beta-silicon nitride (space group P6_3/m), P-C pair (P_Si–C_N), charge +1, Cs symmetry, atom: the defect's C, with 1 P and 2 Si as neighbours by RPBE at r2SCAN's lattice => highest local vibrational mode (LVM) frequency with only this atom allowed to move 914 1/cm
α-cristobalite SiO2(101) with 4.9 Q³ silanols/nm², C atom (in a molecule with no bond to the surface; bonded to H and 2 C) of intact adsorbed 2,2,6,6-tetramethyl-3,5-heptanedione (enol), coverage 0.61 per nm² by r2SCAN+rVV10 => bond length d(C-H) 1.08 angstrom, lower end of the C–C bond-length range 1.37 angstrom, largest bonded C–C distance 1.42 angstrom, perpendicular height above the outermost heavy atom of the adsorbate-free substrate 2.4 angstrom
fluorine-passivated Si(100)-2×1 surface with one fluorine atom on each dimer atom, etch step (*Si)SiF3 + HCl(g) → *SiH + SiClF3(g) (HCl breaking the last Si-Si back bond; once the site has reacted with 2 F2), 1.18 nm² cell by rev-vdW-DF2//r2SCAN+rVV10 (remark: r2SCAN+rVV10 missed its lab check on barriers; may include the relief of strain in an etched pit) => backward barrier from the surface-bound products 2.70 eV
ruthenium (space group P6_3/mmc), vacancy-trapped nitrogen, vacancies in equilibrium, under 1 bar of N2, if no compound forms by PBEsol on rescaled r2SCAN geometries (remark: not checked against measurements) => log₁₀ solubility of N (N/host atomic ratio) at 100 °C -49.2, log₁₀ solubility of N (N/host atomic ratio) at 400 °C -29.1, log₁₀ solubility of N (N/host atomic ratio) at 800 °C -19.7
low-density amorphous InGaZnO4 (mass density 4.75 g/cm³) containing an H_i defect, charge 0, with H bonded to Zn at 1.76 Å, Zn at 1.78 Å, and 2.26 Å from the nearest O by r2SCAN (remark: a learned potential made the glass) => QB(H) -0.20 e
the Zr vacancy on Al-terminated P6/mmm Zr4Al3(0001), ideal cut, lowest-energy termination by RPBE (remark: not checked against measurements; its lowest form is Al vacancy plus Al on Zr's site) => effective formation energy E_f,eff at T = 300 °C, referenced to the stoichiometric bulk 2.99 eV
amorphous InGaZnO_x (In/Ga/Zn molar ratio 1/1/4), Zn atom (bonded to 4 O; 2.47 Å from the defect) at interstitial H (charge +1; as a hydroxyl; nearest metals Ga at 2.5 Å, Zn at 2.5 Å, Zn at 2.5 Å, Zn at 2.6 Å and Zn at 2.9 Å) by HSE06 on r2SCAN geometries (remark: such values missed their lab check; a learned potential made the glass) => electric quadrupole interaction constant C_Q(⁶⁷Zn) -21.3 MHz
amorphous HfO2 with 6.7 OH per nm², reaction O-H* + HfCp(NMe2)3 → O-Hf(C5H5)(NMe2)2* + HNMe2 (HfCp(NMe2)3 = (cyclopentadienyl)tris(dimethylamido)hafnium) at a full inhibitor layer of hexanethiol (bound by HexSH + OH* → C6H13S* + H2O; 4.2 per nm²), less one molecule per cell,, 1.19 nm² cell, gas at 10 Pa by transition-state theory on r2SCAN+rVV10 (remark: not checked against measurements; a surface atom is drawn up, over an unknown barrier; an unconfirmed saddle; one patch of a glass that a learned potential made; with estimated vibrations) => log10(A / s⁻¹) for the reaction from the adsorbed state at 250 °C 8.1, log k (base 10, k in s⁻¹) for the surface reaction from the adsorbed state at 250 °C -10.0
Li_Ti substitutional defect in amorphous TiN, mean over sites by r2SCAN (remark: a learned potential made the glass) => net atomic charge of Li from Bader analysis 0.88 e, Bader volume of Li 3.1 Å³, m_Li 0.0 μ_B, nearest-neighbor distance of Li 2.02 angstrom
3C-SiC (F-43m) with Sb on 3.12% of the C sites (1.5×10²¹ cm⁻³), periodic array of neutral dopants, at the undoped r2SCAN lattice, no spin-orbit coupling by r2SCAN (remark: not checked against measurements) => rigid-band EF − E_CBM of the pure host at equal electron concentration 0.643 eV, rigid-band DOS at EF of the host at the same n-type carrier concentration 4e+21 per eV per cm³
Y3AlC (space group Pm-3m), r2SCAN structure by r2SCAN + Boltzmann transport with a constant mean free path (remark: not checked against measurements; its Fermi surface is small, so slight doping could change this greatly) => transverse orbital magnetoresistance Δρ/ρ at Bλ = 100 T nm (averaged over three axes) 6.7 %, transverse orbital magnetoresistance Δρ/ρ at Bλ = 1000 T nm (averaged over three axes) 200 %, longitudinal orbital magnetoresistance Δρ/ρ at Bℓ = 100 T nm, averaged over three axes 1.2 %, longitudinal orbital magnetoresistance Δρ/ρ at Bℓ = 1000 T nm, averaged over three axes 9.9 %
the gas-phase reaction Ru(acac)3 → Ru(acac)2 + acac, acac: acetylacetonato by a collision-limit estimate on r2SCAN-D4//PBE0-D3(BJ) (remark: not checked against measurements) => maximum possible log10 k∞ at 200 °C, k∞ in s⁻¹ -14.3, maximum possible log10 k∞ at 300 °C, k∞ in s⁻¹ -8.1, maximum possible log10 k∞ at 400 °C, k∞ in s⁻¹ -3.6
amorphous In-Ga-Zn oxide (In:Ga:Zn = 3:1:2), H atom (neighbours In at 1.74 Å (which has 4 O); nearest O at 2.37 and 2.60 Å) at interstitial H (charge -1; as H on metal; nearest metals In at 1.7 Å, Zn at 2.4 Å, Zn at 2.4 Å, Zn at 2.5 Å and In at 2.8 Å) by HSE06 on r2SCAN geometries (remark: such values missed their lab check, which had only other elements; a learned potential made the glass; usually not the lowest form at this charge) => nuclear quadrupole coupling constant C_Q of ²H 0.059 MHz, electric field gradient asymmetry parameter 0.09
polar orthorhombic (Pca21) HfO2 with Ni on 3.12% of the cation sites and compensating vacancies on 1.56% of the O sites, stress-free, one quasi-random Hf31NiO63 cell, single domain, axis 1 the long one and 3 along the polarization as counted from fluorite by r2SCAN (remark: not checked against measurements) => piezoelectric strain coefficient d33 -1.4 pm/V, piezoelectric strain coefficient d31 -3.5 pm/V, piezoelectric strain coefficient d32 -1.8 pm/V, piezoelectric strain coefficient d15 -3.3 pm/V, piezoelectric strain coefficient d24 6.5 pm/V, effective d33,f of a film clamped by its substrate, along c -2.90 pm/V
SiCl2I2(ads) on NiSi(111) with Ni/Si termination by optB88-vdW//rev-vdW-DF2 (remark: the same calculation in rev-vdW-DF2 missed its lab check on binding energies) => free energy of adsorption with harmonic vibrational contributions at 200 °C and 10 Pa 0.56 eV, free energy of adsorption with harmonic vibrational contributions at 300 °C and 10 Pa 0.83 eV, free energy of adsorption with harmonic vibrational contributions at 400 °C and 10 Pa 1.09 eV
gallium arsenide, Ga-site Re, net spin 1 μB at charge +1 and 0 μB at charge 0 by HISS => offset ΔQ of the potential energy curve minima for charge states +1 and 0 1.07 amu^½ Å, largest atom displacement on changing charge state, +1/0 0.04 angstrom
an isolated pair of neutral Sr and Cs atoms, lowest electronic state found, classical scattering by the repulsive part of the potential, by centre-of-mass energy by scalar-relativistic PBE0 (remark: not checked against measurements) => cross section for momentum transfer at an energy of 100 eV 6.18 Å², cross section for momentum transfer at an energy of 300 eV 3.66 Å², cross section for momentum transfer at an energy of 1000 eV 1.91 Å², cross section for momentum transfer at an energy of 3000 eV 1.01 Å²
Hf0.5Zr0.5O2 (polar orthorhombic Pca2₁) doped with Sc on 6.25% of the cation sublattice and charge-balanced by vacancies on 1.56% of O sites, (111) film at +1% biaxial strain, one quasi-random Hf15Zr15Sc2O63 cell, single domain, axis 1 the long one and 3 along the polarization as counted from fluorite by LDA (remark: not checked against measurements) => piezoelectric tensor element e33 -1.22 C m⁻², piezoelectric tensor element e31 -1.15 C m⁻², piezoelectric tensor element e32 -1.40 C m⁻², piezoelectric tensor element e15 -0.15 C m⁻², piezoelectric tensor element e24 0.77 C m⁻²
bare TiN(100) vs. a-HfO2, σ(OH) = 6.7 nm⁻², initial uptake of tetrakis(dimethylamido)hafnium after the inhibitor butylphosphonic acid (100 Pa; a layer with a one-molecule gap in each cell wherever it stays), precursor at 10 Pa by transition-state theory on optB88-vdW//r2SCAN+rVV10 (no better than guessing on published processes) (remark: r2SCAN+rVV10 missed its lab check on sticking probabilities; first steps on ideal surfaces, not a film's selectivity; one patch of a glass that a learned potential made; the limits are for a further step that takes 1 s or no time; this approach missed its lab check on selectivity; uptake on HfO2 may be too high; uptake on TiN(100) is rough) => log₁₀ of uptake rate on TiN(100) over HfO2 (lower limit, 350 °C) -18.7, upper limit of the common logarithm of the ratio of the uptake rate on the (100) surface of TiN to that on HfO2 at 350 °C -17.1
Nb3B4 (space group Immm), r2SCAN structure, axes a < b < c by HSE06 => Sharvin conductance per unit area through the (001) plane 0.607 ×10¹⁵ S/m², Sharvin conductance per unit area through the (100) plane 0.803 ×10¹⁵ S/m², Sharvin conductance per unit area through the (010) plane 0.710 ×10¹⁵ S/m², Sharvin conductance per unit area through the (110) plane 0.720 ×10¹⁵ S/m², Sharvin conductance per unit area through the (101) plane 0.796 ×10¹⁵ S/m², Sharvin conductance per unit area through the (011) plane 0.705 ×10¹⁵ S/m²
clean TiC(100), etch step HCl(g) → Cl (on 1 Ti) + H (on 1 C) (HCl breaking its H-Cl bond), 1.21 nm² cell by r2SCAN+rVV10 => reaction ZPE change, ΔZPE_rxn (product minus separated reactants) 0.05 eV
sapphire (alumina), O-site F, charge -1, F relaxed off the site, like an interstitial beside a vacancy by r2SCAN => F–Al distance (4th nearest Al among the neighbors of F and of its original site) 2.89 angstrom, stretching constant k(F–Al) for the 4th nearest Al among atoms neighboring F or its starting site 0.9 eV/Å²
gas-phase ion-pair formation e⁻ + MoCp(allyl) → Mo(allyl)⁺ + Cp⁻ + e⁻ by B2GP-PLYP-D3(BJ)//ωB97X-D3(BJ) (remark: not checked against measurements; a ground state's spin is unsure) => thermodynamic threshold energy at 0 K 8.63 eV
gallium nitride, N-H pair (N_i–H_i), charge 0, C1 symmetry, local vibrational mode: the 3rd highest of 8, a bend or wag of H across its bond to N by r2SCAN => fraction of the mode's kinetic energy localized on the defect's H atom 0.93, modal KE fraction (N neighbour, 1.02 Å from defect H) 0.04, angle between the c axis and the displacement of the defect H atom 49 degrees
amorphous In-Ga-Zn oxide (In:Ga:Zn = 1:3:6), O atom (bonded to 2 Ga and 1 Zn; 2.73 Å from the defect) at an O vacancy (charge 0; the missing O was bonded to 2 Ga and 1 Zn; nearest metals Ga at 1.3 Å, Ga at 1.3 Å, Zn at 3.0 Å, Zn at 3.0 Å and Zn at 3.5 Å) by HSE06 on r2SCAN geometries (remark: such values missed their lab check; a learned potential made the glass; includes a lasting rearrangement of the glass) => oxygen-17 quadrupolar coupling C_Q 5.83 MHz
gas-phase dissociative ionization e⁻ + SiMe2F2 → SiMe2F⁺ + F + 2 e⁻ by CCSD(T)//ωB97X-D3(BJ) (remark: not checked against measurements) => thermodynamic threshold energy at 0 K 13.83 eV
near-interface O vacancy in the nitrided SiO2/4H-SiC system on the polar (0001) and (000-1) faces, 4.3 Å into the amorphous SiO2 from interface 2, the C face, (000-1), of 4H-SiC against nitrided SiO2, at a site bonded to 2 Si by HISS (remark: one site in one model; not converged with the cell's size; the same calculation in HSE06 missed its lab check) => defect effective U parameter centered on charge state +1 -1.53 eV
amorphous InGaZnO_x (In/Ga/Zn molar ratio 1/4/1), Ga atom (bonded to 4 O; 3.74 Å from the defect) at an O vacancy holding one H (charge -1; as H on metal; the missing O was bonded to 1 In and 2 Ga; nearest metals Ga at 1.4 Å, In at 1.9 Å, Ga at 2.1 Å, In at 3.4 Å and Ga at 3.5 Å) by r2SCAN (remark: not checked against measurements; a learned potential made the glass; metals trap two of the electrons, and in HSE06 such forms are almost never as stable as charge +1; without the cell's charged background, about 0.2 eV higher per unit of positive charge; with the core hole its sign may differ) => Ga 1s BE shift (initial state only) vs. mean Ga BE of the defect-free film -0.03 eV, change in the atom's initial-state Ga 1s binding energy on introducing the defect -0.18 eV
two-atom system of uncharged C and Pb in free space, lowest electronic state found, spin-unrestricted by scalar-relativistic Hartree-Fock (remark: unlike r2SCAN's) => Nα − Nβ at R = 1.6 Å 2
clean (110) facet of W, reaction Hf(MeCp)2Me(OMe) → Hf(MeCp)2(OMe)* + Me* (Hf(MeCp)2Me(OMe) = methoxo(methyl)bis(methylcyclopentadienyl)hafnium) at a full inhibitor layer of ethanol (bound by EtOH → C2H5O* + ½ H2; 6.7 per nm²), 1.48 nm² cell by r2SCAN+rVV10 (remark: an unconfirmed saddle; the inhibitors move aside, over an unknown barrier) => QTAIM charge of the reacting W atom at the transition state 0.40 e, QTAIM charge of the reacting Hf atom at the transition state 2.05 e, QTAIM charge of the reacting C atom at the transition state -0.39 e
3C-silicon carbide (space group F-43m), C-site Ga, charge -1, no free-carrier scattering, 1e20 defects/cm³ by PBEsol (partly with r2SCAN force constants) + T-matrix and Boltzmann transport (remark: the same calculation in r2SCAN missed its lab check on dopants that give free carriers; may not be converged in the phonon mesh) => lattice thermal conductivity κL at 300 K in the mass-only approximation for defect scattering 226 W m-1 K-1
amorphous InGaZnO_x (In/Ga/Zn molar ratio 2/1/1), O atom (bonded to 2 In and 1 Zn at 1.92 to 2.11 Å), defect-free, quenched sample 4 by HSE06 on r2SCAN geometries (remark: such values missed their lab check; a learned potential made the glass) => oxygen-17 quadrupolar coupling C_Q 4.24 MHz